Computed values

Task: estimate the HSE06 result for CaZnPN [P4/nmm, #129].
Answer: cell volume per atom 15.8 Å3/atom

Task: estimate the PBEsol result for SnHfO3 [R3m, #160].
Answer: cell volume per atom 14.2 Å3/atom

Q: What does r²SCAN give for GaAlBAs3 [P3m1, #156] (P = 5 GPa)?
A: The cell volume per atom is 18.8 Å3/atom.

Task: estimate the r²SCAN result for ScPt2Al [P63/mmc, #194].
Answer: cell volume per atom 17.0 Å3/atom